crystal & system & functional & remark & result \\
\hline
N on O's site near the interface of amorphous Al2O3 on amorphous In3GaZn2O8 & 0.1 Å into the amorphous In3GaZn2O8 from interface 1, at a site bonded to 1 Al + 1 Ga + 1 In & HISS & one site in one model; a metastable level in HSE06; the glass itself may hold the carrier; the same calculation in HSE06 missed its lab check & transition level above valence band of amorphous In3GaZn2O8 (0/-1) 2.32 eV \\
Cu substituting for In near the a-HfO2/a-In3GaZn2O8 interface & layer: amorphous In3GaZn2O8, distance from interface 2: 0.6 Å, bonded atoms: 6 O & DFT-HSE06 & one site in one model; includes a wider rearrangement of the stack; involves a charge at which the stack's own anions bond to each other; a broken-symmetry spin state & transition level above valence band of amorphous In3GaZn2O8 (+2/+1) 1.05 eV; transition level below conduction band of amorphous In3GaZn2O8 (+2/+1) 1.22 eV; transition level above valence band of amorphous HfO2 (+2/+1) 1.04 eV; transition level below conduction band of amorphous HfO2 (+2/+1) 4.52 eV \\